Simulation summary

Q: What does r2SCAN, against HSE06's band edges give for Bi-site Cr in Bi2MoO6 (Pca21, no. 29)?
A: The defect donor level below the conduction band edge is 1.48 eV and the deepest defect level measured from the nearest band edge is 1.48 eV.